First-principles data

formula  space group  functional  formation energy per atom [eV per atom]
Er$_{2}$CTe  P6$_{3}$/mmc  r2SCAN+rVV10  -1.15